Computed values

1. As1 B1 [F-43m, #216], under uniaxial compression along [111], all other stress components relaxed: r²SCAN distance between the B-As neighbours that the load stretches most (at 10% compressive strain) 2.054 Å, distance between the B-As neighbours that the load stretches most (at 12% compressive strain) 2.052 Å, distance between the B-As neighbours that the load stretches most (at 14% compressive strain) 2.052 Å, distance between the B-As neighbours that the load stretches most (at 16% compressive strain) 2.052 Å, distance between the B-As neighbours that the load stretches most (at 18% compressive strain) 2.054 Å, distance between the B-As neighbours that the load stretches most (at 20% compressive strain) 2.059 Å